When MnCoSn [No. 63] is calculated with r2SCAN, the theoretical density is 8.36 g/cc. As measured, MnCoSn (Ni2In type, P63/mmc) has a density of 9.17 g/cm³ (295 K, X-ray density, X-ray powder diffraction).
We ran r2SCAN+U on Li$_{4}$Ni$_{3}$Fe$_{4}$O$_{11}$ [No. 12] and found that its theoretical density is 5.09 g/cc and its energy above the lowest-energy combination of other phases is 16 meV atom⁻¹.
We ran PBE on hexagonal perovskite RbNiCl$_{3}$ and found that its theoretical density is 3.20 g/cc, its energy above the lowest-energy combination of other phases is -29 meV atom⁻¹ and its cohesive energy of the solid is 3.19 eV/atom.
We ran PBEsol on AuCrO$_{2}$ [No. 166] and found that its theoretical density is 10.09 g/cc.
We ran r2SCAN on Na4PuO5 [I4/m] and found that its theoretical density is 5.39 g/cc, its energy above the lowest-energy combination of other phases is -1 meV atom⁻¹ and its cohesive energy of the solid is 4.44 eV/atom.
When VMo$_{2}$C$_{2}$ [No. 60] is calculated with r2SCAN, the theoretical density is 8.00 g/cc, the energy above the lowest-energy combination of other phases is 33 meV atom⁻¹, the cohesive energy of the solid is 6.53 eV/atom and the DOS at the Fermi level is 0.52 per eV per atom.
When ZrNi$_{4}$C$_{2}$ [No. 136] is calculated with r2SCAN, the theoretical density is 8.36 g/cc, the cohesive energy of the solid is 5.68 eV/atom and the DOS at the Fermi level is 0.807 per eV per atom.
We ran r2SCAN+rVV10 on KSrI$_{3}$ [No. 62] and found that its theoretical density is 3.87 g/cc, its energy above the lowest-energy combination of other phases is 15 meV atom⁻¹ and its cohesive energy of the solid is 3.29 eV/atom.
When Ba4Co2Sc2O11 [R-3m] is calculated with r2SCAN+U, the theoretical density is 5.38 g/cc and the energy above the lowest-energy combination of other phases is -8 meV atom⁻¹.
When Mn2Cl5 [C2/c] is calculated with r2SCAN+U+rVV10, the theoretical density is 3.07 g/cc, the energy above the lowest-energy combination of other phases is 51 meV atom⁻¹ and the DOS at the Fermi level is 0.41 per eV per atom.
When TlCuF$_{6}$ [No. 148] is calculated with r2SCAN+rVV10, the theoretical density is 6.36 g/cc, the energy above the lowest-energy combination of other phases is 28 meV atom⁻¹ and the cohesive energy of the solid is 3.33 eV/atom.
We ran r2SCAN+rVV10 on chalcopyrite CuAlS2 [I-42d] and found that its theoretical density is 3.54 g/cc, its energy above the lowest-energy combination of other phases is -54 meV atom⁻¹ and its cohesive energy of the solid is 4.47 eV/atom. When CuAlS2 (I-42d) is measured, the density is 3.47 g/cm³ (chalcopyrite).
We ran r2SCAN on Mn$_{4}$As$_{3}$O [No. 6] and found that its theoretical density is 5.79 g/cc, its energy above the lowest-energy combination of other phases is 134 meV atom⁻¹, its cohesive energy of the solid is 3.72 eV/atom and its DOS at the Fermi level is 0.43 per eV per atom.
When P8O17 [P1] is calculated with r2SCAN+D4, the theoretical density is 2.55 g/cc and the energy above the lowest-energy combination of other phases is 74 meV atom⁻¹.
When Ag$_{17}$Te$_{2}$ [No. 147] (spin-restricted) is calculated with r2SCAN+rVV10, the theoretical density is 9.36 g/cc, the cohesive energy of the solid is 3.09 eV/atom and the DOS at the Fermi level is 0.228 per eV per atom.
When Li2CoO3 [C2/m] is calculated with r2SCAN+U, the theoretical density is 3.92 g/cc.
We ran r2SCAN+rVV10 on Cs$_{2}$GaIO$_{6}$ [No. 164] and found that its theoretical density is 5.08 g/cc and its cohesive energy of the solid is 3.65 eV/atom.
When NaBaTiNbO$_{6}$ [No. 160] is calculated with r2SCAN, the theoretical density is 5.19 g/cc, the energy above the lowest-energy combination of other phases is 22 meV atom⁻¹ and the cohesive energy of the solid is 6.18 eV/atom.
We ran r2SCAN+rVV10 on GaTeBr [No. 164] and found that its theoretical density is 4.72 g/cc, its energy above the lowest-energy combination of other phases is 36 meV atom⁻¹ and its cohesive energy of the solid is 2.97 eV/atom. As measured, GaTeBr (phase not stated) has a density of 4.83 g/cm³.
When LiCO$_{2}$Br [No. 87] is calculated with r2SCAN+rVV10, the theoretical density is 2.23 g/cc, the energy above the lowest-energy combination of other phases is 46 meV atom⁻¹ and the cohesive energy of the solid is 4.78 eV/atom.
We ran r2SCAN on LaYNiMnO$_{6}$ [No. 146] and found that its theoretical density is 6.48 g/cc, its energy above the lowest-energy combination of other phases is 40 meV atom⁻¹ and its cohesive energy of the solid is 6.11 eV/atom.
When CsTaS4 [Cmcm] is calculated with r2SCAN+rVV10, the theoretical density is 4.45 g/cc and the cohesive energy of the solid is 4.60 eV/atom.
When CuNi4O8 [Cm] is calculated with r2SCAN, the theoretical density is 5.76 g/cc, the energy above the lowest-energy combination of other phases is 16 meV atom⁻¹ and the cohesive energy of the solid is 4.42 eV/atom.
When TiV$_{2}$O$_{5}$ [No. 15] is calculated with r2SCAN, the theoretical density is 4.60 g/cc, the energy above the lowest-energy combination of other phases is 17 meV atom⁻¹ and the cohesive energy of the solid is 6.42 eV/atom. In experiments on it, the density is 4.536 g/cm³ (berdesinskiite, from X-ray cell).
When CaSiO$_{2}$(OH)$_{2}$ [No. 108] is calculated with r2SCAN+rVV10, the theoretical density is 2.70 g/cc, the energy above the lowest-energy combination of other phases is 105 meV atom⁻¹ and the cohesive energy of the solid is 5.27 eV/atom. In the lab, CaSiO2.5(OH)(H2O)0.5 (alloy, suolunite, Fdd2) shows a density of 2.707 g/cm³ (X-ray density).
When BaIrP [No. 198] is calculated with r2SCAN, the theoretical density is 8.71 g/cc, the energy above the lowest-energy combination of other phases is 19 meV atom⁻¹, the cohesive energy of the solid is 5.27 eV/atom and the DOS at the Fermi level is 0.28 per eV per atom.
We ran r2SCAN on LiTcIr$_{2}$ [No. 187] and found that its theoretical density is 14.54 g/cc, its cohesive energy of the solid is 5.71 eV/atom and its DOS at the Fermi level is 0.56 per eV per atom.
We ran r2SCAN on Mo$_{3}$SiO$_{8}$ [No. 156] and found that its theoretical density is 6.25 g/cc, its energy above the lowest-energy combination of other phases is 130 meV atom⁻¹ and its cohesive energy of the solid is 5.90 eV/atom.
We ran r2SCAN on WFe4NiAl4 [R-3m] and found that its theoretical density is 8.00 g/cc, its energy above the lowest-energy combination of other phases is 65 meV atom⁻¹, its cohesive energy of the solid is 4.81 eV/atom and its DOS at the Fermi level is 0.21 per eV per atom.
When Tl$_{2}$O$_{3}$ [No. 62] is calculated with r2SCAN, the theoretical density is 9.96 g/cc, the energy above the lowest-energy combination of other phases is 77 meV atom⁻¹ and the cohesive energy of the solid is 3.24 eV/atom. Experiment gives Tl2O3 (Ia-3) a cohesive energy of 3.12 eV per atom (heats of formation). Experiment gives Tl2O3 (cubic, Ia-3) a density of 10.2 g/cm³ (298 K).
We ran r2SCAN+rVV10 on MgSb$_{2}$Br$_{2}$ [No. 166] and found that its theoretical density is 4.52 g/cc, its energy above the lowest-energy combination of other phases is 58 meV atom⁻¹ and its cohesive energy of the solid is 3.04 eV/atom.
When KScO$_{2}$ [No. 166] is calculated with PBE, the theoretical density is 3.44 g/cc, the energy above the lowest-energy combination of other phases is -150 meV atom⁻¹ and the cohesive energy of the solid is 5.56 eV/atom. In the lab, it shows a density of 3.46 g/cm³ (α-NaFeO2 type, powder).